Computed values

Crystal & Space group & System & Functional & E$_{surf}$ [J/m²] \\
\hline
LaPtIn2 & Cmcm & (021) surface & DFT (r2SCAN) & 0.92 \\